bare Au(111) slab, surface Au atom (bonded to 12 Au; 2.4 Å below the surface's top heavy atom; one of 16 alike)
functional: r²SCAN ΔSCF on r²SCAN+rVV10 geometries
remark: the real surface's full reconstruction is left out
Fermi-referenced Au 4f7/2 XPS binding energy calibrated to a single measured peak: 83.83 eV
gold 4f7/2 core-electron binding energy shift (ΔCEBE) from the same level in the substrate: -0.11 eV
initial-state contribution to the Au 4f7/2 core-level shift relative to the substrate peak: -0.11 eV
final-state relaxation term in BE(Au 4f7/2) − BE(substrate Au 4f7/2): 0.00 eV